Calculated properties

According to r²SCAN, cubic BN (F-43m) containing 5.3×10²¹ cm⁻³ substitutional Ge on B sites (6.25% site fraction) (periodic neutral impurities, r2SCAN lattice of the undoped host) (remark: the same calculation in HSE06 missed its lab check) has a SOC-induced change in the optical effective mass (undoped host, rigid-band approximation, same electron concentration) of 0.0 %.